Calculated properties

formula  symmetry  method  result  expt.
LuP3O9  Cc  r2SCAN+rVV10  density 3.78 g/cc; E_compound − E_competing phases 13 meV/atom; cohesive energy 5.85 eV atom⁻¹  -
ZrCuSiAs-type LaZnAsO  P4/nmm  r2SCAN  density 6.44 g/cc; E_compound − E_competing phases -132 meV/atom; cohesive energy 4.86 eV atom⁻¹  -
orthorhombic Li3Ni4Cu  No. 53  r2SCAN  density 6.10 g/cc; E_compound − E_competing phases 39 meV/atom; cohesive energy 3.37 eV atom⁻¹; DOS at E_F 0.58 per eV per atom  -
monoclinic BiTe2S6  No. 12  vdW-DF-cx  density 5.02 g/cc; E_compound − E_competing phases 95 meV/atom; DOS at E_F 0.60 per eV per atom  -
monoclinic Ca4YO(BO3)3  No. 8  r2SCAN  density 3.29 g/cc; E_compound − E_competing phases 2 meV/atom; cohesive energy 6.54 eV atom⁻¹  density = 3.31 g/cm³ (single crystal)
rhombohedral ScTaN2  No. 166  r2SCAN  density 9.74 g/cc; E_compound − E_competing phases 149 meV/atom; cohesive energy 7.11 eV atom⁻¹; DOS at E_F 0.31 per eV per atom  -
rhombohedral LaCuO3  No. 167  r2SCAN+U  density 7.21 g/cc; E_compound − E_competing phases 14 meV/atom  -
MgZn4Te5  I-4  r2SCAN  density 5.19 g/cc; E_compound − E_competing phases 10 meV/atom; cohesive energy 2.55 eV atom⁻¹  -
AsPO5  P212121  r2SCAN+rVV10  density 3.96 g/cc; E_compound − E_competing phases -85 meV/atom; cohesive energy 4.75 eV atom⁻¹  -
CaPb3Te4  R-3m  r2SCAN+rVV10  density 7.20 g/cc; E_compound − E_competing phases 15 meV/atom; cohesive energy 3.53 eV atom⁻¹  -
orthorhombic NiGe  No. 62  r2SCAN+rVV10  density 8.29 g/cc; E_compound − E_competing phases -41 meV/atom; cohesive energy 4.77 eV atom⁻¹; DOS at E_F 0.28 per eV per atom  -
Na2Ge2S5  Cmcm  r2SCAN+rVV10  density 2.73 g/cc; E_compound − E_competing phases 10 meV/atom; cohesive energy 3.67 eV atom⁻¹  Na2Ge2S5 (orthorhombic): density = 2.71 g/cm³ (calculated from lattice parameters, X-ray)
stannite CuZn2GaSe4  -  r2SCAN+rVV10  density 5.48 g/cc; E_compound − E_competing phases 4 meV/atom; cohesive energy 3.36 eV atom⁻¹  -
cubic BaPdSi  No. 198  r2SCAN  density 6.00 g/cc; E_compound − E_competing phases -108 meV/atom; cohesive energy 4.41 eV atom⁻¹; DOS at E_F 0.22 per eV per atom  -
orthorhombic Hf8RuTe6  No. 59  r2SCAN  density 10.04 g/cc; E_compound − E_competing phases 32 meV/atom; cohesive energy 5.47 eV atom⁻¹; DOS at E_F 0.45 per eV per atom  -
Te2SeO7  Pmn21  r2SCAN  density 4.73 g/cc; E_compound − E_competing phases 23 meV/atom; cohesive energy 3.58 eV atom⁻¹  density = 4.82 g/cm³ (directly measured density, not X-ray)
rhombohedral Zr2Zn3Al  No. 166  r2SCAN  density 6.68 g/cc; E_compound − E_competing phases 1 meV/atom; cohesive energy 3.68 eV atom⁻¹; DOS at E_F 0.43 per eV per atom  -
triclinic BaGa2GeS6  No. 1  r2SCAN+rVV10  density 3.90 g/cc; E_compound − E_competing phases -20 meV/atom; cohesive energy 4.21 eV atom⁻¹  BaGa2GeS6 (trigonal, R3): density = 3.89 g/cm³ (calculated from lattice parameters, X-ray)
Mg3MoO6  R-3  r2SCAN  density 4.07 g/cc; E_compound − E_competing phases 61 meV/atom; cohesive energy 5.40 eV atom⁻¹  -
orthorhombic perovskite SrZrO3  No. 62  r2SCAN+rVV10  density 5.47 g/cc; E_compound − E_competing phases -40 meV/atom; cohesive energy 6.93 eV atom⁻¹  density = 5.45 g/cm³
tetragonal Tl2CdSnS4  No. 121  r2SCAN+rVV10  density 6.29 g/cc; E_compound − E_competing phases 7 meV/atom; cohesive energy 3.31 eV atom⁻¹  -
orthorhombic BaAu2SiS4  No. 23  r2SCAN+rVV10  density 5.95 g/cc; cohesive energy 4.35 eV atom⁻¹  -
B20 MnGe  -  r2SCAN  density 7.38 g/cc; E_compound − E_competing phases 88 meV/atom; cohesive energy 3.62 eV atom⁻¹; DOS at E_F 0.42 per eV per atom  -
orthorhombic CdInSbTe  No. 24  r2SCAN+rVV10  density 5.68 g/cc; cohesive energy 2.63 eV atom⁻¹  -